* [CrO(O₂)₂(OH)]⁻ dissolved in water, roughly pentagonal pyramidal, singlet, ligand bound by 4 O; ligand, in any protonation state: peroxide: ωB97M-V/SMD//B3LYP-D4 with no outer waters lowest Wiberg bond order from Cr to the ligand's O 0.67, highest Wiberg bond order from Cr to the ligand's O 0.71, Wiberg bond order from Cr to oxo 1.97, Wiberg bond order from Cr to hydroxide 0.61
* uncharged aqueous species [CrO(O₂)₂(H₂O)], roughly pentagonal pyramidal, singlet, ligand bound by 4 O; ligand, in any protonation state: peroxide: ωB97M-V/SMD//B3LYP-D4 with no outer waters lowest Wiberg bond order from Cr to the ligand's O 0.71, highest Wiberg bond order from Cr to the ligand's O 0.77, Wiberg bond order from Cr to oxo 2.05, Wiberg bond order from Cr to water 0.30